Computed values

compound & system & method & remark & result \\
\hline
amorphous GeO$_{2}$ network & reaction Ge-O + HBr → Ge-Br + H-O of one molecule with one Ge-O bond, one scissile bond of 1.74 Å selected for a low-lying transition state, with 4 O around the target Ge and 2 Ge around the leaving O, whose other bond is at 131° to it & r²SCAN+rVV10 & a learned potential made the glass; rough, as the saddle's unstable mode wasn't resolved; the attacked bond doesn't fully break; a higher saddle may lie on the way & ZPE of the transition state minus that of the free gas and the empty glass 0.00 eV \\
3C-SiC(001)-2×1, otherwise covered with H & reaction SiH2(g) + CH3* → CH2(SiH3)* (insertion in a surface bond) at a surface Si atom, neighbouring Si site occupied by H, cell area 1.52 nm² & r²SCAN+rVV10 & a structure isn't fully relaxed & zero-point vibrational energy (ZPVE) correction to the TS energy, relative to the separated reactants 0.02 eV; zero-point energy correction to the adsorption energy before reaction 0.08 eV; ZPE contribution to the overall reaction energy, from the separated reactants to the product 0.11 eV \\